Computed values

At the LDA level, a neutral O interstitial in Ag2HgO4 (I41/a) (28-atom cell) shows a computed max. energy gap near EF of 0.704 eV and a computed HOMO-LUMO energy gap ΔEHL of 0.704 eV. At the mBEEF level, orthorhombic Ga₃Al₂P₅ (Imm2, no. 44) (remark: doubtful: it includes the strain energy of another functional's geometry) shows a ΔEf of -0.58 eV atom⁻¹. According to OFR2, a neutral Mo interstitial in WTiMo2S8 (Pmm2) (24-atom cell, from the pure elements) (remark: doubtful: it includes the strain energy of another functional's geometry) has an E_form of 0.24 eV. According to LDA, a neutral Au monovacancy (site 3 of 3) in tetragonal Ca₂MgAu₄Ga₃ (P4̄m2, no. 115) (simulation box of 30 atoms) has a D(E) averaged from about 0.4 eV below to about 0.4 eV above EF of 0.447 states/eV per atom. According to PET-OMat-S (machine-learned potential), monoclinic Y₄Os₂Ni₂SiGe₇ (Cm, no. 8) has a polycrystalline transverse sound velocity of 1.857 km s⁻¹ and a Debye temperature ΘD from the average sound velocity of 234.7 K. At the r2SCAN level, tetragonal TiAu₄ (I4/m, no. 87) (remark: doubtful: the average over energy may be far from the value at the Fermi level itself, and can even change the other way) shows a D(E) averaged from about 0.2 eV below to about 0.2 eV above EF of 0.649 states/eV per atom. At the HSE06+D3 level, monoclinic BiSb₂GaTe₆ (Cm, no. 8) shows a mean spacing of neighbouring layers of 10.59 Å. At the TASK level, the (110) surface of MgAgP (F-43m) (8.6 Å film) shows an electron affinity (EA) of 2.68 eV. At the HISS level, a Zn-for-As substitution (site 2 of 2) in a sheet of As₂S₂Se (site fraction 1/8) shows a computed max. energy gap near EF of 2.068 eV, a computed HOMO-LUMO energy gap ΔEHL of 1.047 eV, a total magnetization of the cell of 1 μ_B and a maximum local spin moment of 0.239 μ_B. According to PET-OMat-S (machine-learned potential), the (010) orthorhombic ZrMoSi surface (Pnma, no. 62) (slab thickness = 7.0 Å) has a surface formation energy of 2.41 J/m2. At the HISS level, the (010) monoclinic CoPt₂Ni₃ surface (Cm, no. 8) (slab thickness = 6.6 Å) shows a computed electronic band gap of 0.00 eV. According to PBEsol, the (001) cubic AuZn surface (P2₁3, no. 198) (slab thickness = 7.5 Å) (remark: doubtful) has a D(E) averaged from about 0.2 eV below to about 0.2 eV above EF of 0.272 states/eV per atom.